Computed values

Q: What does r²SCAN+rVV10 give for the etch step *OH + *OH → *O + H2O(g) (H2O forming from OH and a neighbouring OH; once the site has reacted with 2 HCl) on bare bixbyite Y2O3(111) (1.94 nm² cell) (remark: not checked against measurements; other bonds change too; the initial surface may have a lower form)?
A: The reaction energy (to the separated products, at the best site found) is 2.98 eV.

Q: What does r2SCAN meta-GGA give for interstitial O near the interfaces of the HfO2/SiO2 stack on Si(110) (3.3 Å into the Si from interface 1, the upper (110) face of Si against SiO2, bonded to 2 Si at charge 0) (remark: one site in one model; shallow levels aren't counted)?
A: The stable charge across the gap of Si is 0.00 e.

Task: estimate the B2GP-PLYP-D3(BJ)//ωB97X-D3(BJ) result for the gas-phase dissociative ionization e⁻ + Ru(vtms)(CO)3 → Ru(CO)3 + SiMe3(vinyl)⁺ + 2 e⁻ (vtms: vinyltrimethylsilane) (remark: not checked against measurements).
Answer: thermochemical threshold energy at 0 K 10.99 eV

Q: What does LAK ΔSCF on r²SCAN geometries give for a Ga atom (with a share of the trapped electrons; neighbours O at 1.85, 1.86 and 2.13 Å; nearest metal Ga at 2.41 Å; 2.76 Å from the defect) at interstitial H (charge -1; as a hydroxyl; nearest metals Zn at 2.2 Å, Zn at 2.5 Å, Ga at 2.7 Å, Ga at 2.8 Å and Ga at 3.0 Å) in Ga-Zn-O in the amorphous phase (Ga:Zn at. ratio 1:1) (remark: not checked against measurements; a learned potential made the glass; metals trap two of the electrons; without the cell's charged background, about 0.2 eV higher per unit of positive charge)?
A: The core-level Ga 2p binding-energy shift (relative to its element's mean in the defect-free film) is -0.70 eV.

Task: estimate the rev-vdW-DF2 result for an ordered monolayer of the carboxylic acid C12H24O3 (R-COOH → RCOO* + ½ H2, R = 11-hydroxyundecyl) on (111) face of bare aluminum (4.84 molecules per nm², 1 per cell) (remark: this kind of calculation missed its lab check; such tilts were far too large).
Answer: tilt of the tails from the surface normal 35 degrees

Q: What does r²SCAN with a full core hole give for an O atom (neighbours Ga at 1.81 Å (which has 4 O), In at 2.07 Å (5 O), In at 2.13 Å (6 O); 3.73 Å from the defect) at an O vacancy (charge 0; the missing O was bonded to 2 In, 1 Ga and 1 Zn; nearest metals Ga at 1.5 Å, In at 2.1 Å, In at 2.6 Å, Zn at 2.9 Å and Zn at 3.0 Å) in amorphous phase of In-Ga-Zn-O with 3:2:1 cation stoichiometry (1 eV broadening, energy scale calibrated to ZnO's measured peak) (remark: such values missed their lab check; a learned potential made the glass)?
A: The onset of the O K-edge absorption (where the cross-section reaches 0.25 Mb) is 531.62 eV, the centroid of the O K-edge absorption (over 528 to 548 eV) is 538.87 eV, the peak energy of the O K-edge absorption (1st of 2 peaks) is 535.3 eV and the peak energy of the O K-edge absorption (2nd of 2 peaks) is 540.6 eV.

Task: estimate the HSE06 on r²SCAN geometries result for an O atom (bonded to 1 In and 2 Ga at 1.86 to 2.10 Å) in In-Ga-O in the amorphous phase (In:Ga at. ratio 2:1) (defect-free, quenched sample 7) (remark: such values missed their lab check; a learned potential made the glass).
Answer: quadrupole coupling C_Q of ¹⁷O 4.54 MHz

Q: What does r²SCAN+rVV10 give for the short-circuited Ir/o-Hf0.5Zr0.5O2/Ir heterostructure (polar Pca2_1 phase, all layers (111)-oriented) (6 cation planes thick, ordered alloy, fcc Ir strained to fit the film, abrupt single-domain model, polarization counted from cubic fluorite, with 1/2 O added and 1/2 H added for each outermost cation at its top interface, polarized away from the top interface, planes counted from the interface that the polarization points away from) (remark: not checked against measurements)?
A: The mean cation Bader charge in cation plane 1 is 2.65 e, the mean cation Bader charge in cation plane 2 is 2.67 e, the mean cation Bader charge in cation plane 3 is 2.67 e, the mean cation Bader charge in cation plane 4 is 2.67 e, the mean cation Bader charge in cation plane 5 is 2.67 e and the mean cation Bader charge in cation plane 6 is 2.56 e.

Q: What does r2SCAN meta-GGA give for a K interstitial defect in Al7BN8 (Cm, no. 8) (an ordered alloy) (remark: the guest may have taken a host atom's site; this charge state isn't settled; may be far off, from a poor partition)?
A: The Bader charge of the K atom (defect charge -1) is 0.68 e and the Bader charge of the K atom (defect charge -3) is 0.68 e.

Task: estimate the optB88-vdW on rev-vdW-DF2 geometries result for an ordered monolayer of the phosphonic acid C18H39O3P (R-PO(OH)2 → RPO3* + H2, R = octadecyl) on bare Ru(0001) (3.17 molecules per nm², 1 per cell) (remark: this kind of calculation missed its lab check; such changes were mostly too negative; noisy by about 0.05 eV).
Answer: change in work function on coating -0.98 eV

Q: What does PBEsol ΔSCF on r²SCAN+rVV10 geometries give for an O atom (in a molecule with no bond to the surface; bonded to C and Hf; O-C 1.43 Å, O-Hf 1.94 Å; one of 3 alike) of intact adsorbed Hf(OtBu)4 on β-Si3N4(0001) surface with 6.0 NH2 and 6.0 NH groups per nm² (coverage 0.67 per nm²) (remark: its lab check passed, but had no case like this)?
A: The core-level O 1s binding energy (from the vacuum level of the adsorbate-free surface, calibrated to one measured line) is 535.74 eV.

Q: What does r²SCAN+rVV10 give for Nb_5 on single-layer WS2 (lowest form found, unreacted with the surface) (remark: this method missed its lab check; the intact adatom is only metastable)?
A: The binding energy per atom against isolated adatoms (positive if bound) is 2.18 eV and the energy to detach one atom as an isolated adatom is 3.03 eV.

Task: estimate the PBEsol on HSE06 geometries result for substitutional F on the O site complexed with substitutional Si on the Hf site in monoclinic hafnium oxide (P21/c, no. 14) (charge 0, spin 1/2, on the O site with 3 Hf at a mean 2.08 Å, about C1 symmetry, nucleus: Si with 3 O at 1.68 to 1.72 Å, part of the defect and with the most spin).
Answer: net spin on the atom (in its Voronoi cell) 0.549 electrons

Q: What does HSE06 on r²SCAN+rVV10 geometries give for polar orthorhombic ZrO2 with Ce substituting for 6.25% of the cations ((001) film at +3% biaxial strain, one quasi-random Zr30Ce2O64 cell, uniform polarization reversal with oxygen crossing the cation planes, through Pbcm) (remark: not checked against measurements)?
A: The switching barrier is 194.8 meV per formula unit.

Q: What does rev-vdW-DF2 give for the band of the symmetric C-H stretch of CH3 bonded to N (2 modes per cell) at the reacting site before the step (O)2Hf(NEtMe)2* + H2O → (O)2Hf(NEtMe)(OH)* + HNEtMe (earlier: Hf(NEtMe)4 binds at O-H and loses NEtMe as HNEtMe, then the grafted group loses NEtMe as HNEtMe to another O-H) on amorphous SiO2 with 4.1 OH per nm² (1.5 nm² cell) (remark: such values missed their lab check in r2SCAN+rVV10; one small patch, and a learned potential made the glass)?
A: The harmonic wavenumber (intensity-weighted mean) is 2868 cm-1.

Task: estimate the r²SCAN+rVV10 result for CF2 adsorbed on GaN(0001) with 3/4 ML Cl (three Cl per four top Ga atoms) (coverage 0.95 per nm², intact) (remark: not checked against measurements; the slab has an unscreened polarization field; a bond of the surface opens).
Answer: adsorption energy (negative if bound) -0.97 eV